DFT results

With r2SCAN, we obtain for orthorhombic NbO2I (Pnma) a high-frequency dielectric constant of 6.14. Calculations on Ba2NF (R-3m) (gap: own, wavelength: 589, thickness: 500) with r2SCAN+rVV10 with independent particles and r2SCAN+rVV10's gap, at long wavelengths yield an index of refraction n(λ → ∞) at the independent-particle level of 2.32 and a long-wavelength birefringence in the independent-particle approximation of 0.003. With r2SCAN, we obtain for orthorhombic Rb2SrMgI6 (Cmc21) a total magnetic moment per atom of 0.0 μB per atom. With HSE06 with spin-orbit coupling, we obtain for Tl4HgTe3 (I4/mcm) a HSE06+SOC band gap of 0.00 eV, a signed inversion gap at the HSE06 level (positive if normal, negative if inverted) of -0.76 eV and a HSE06 topological band gap of 0.00 eV.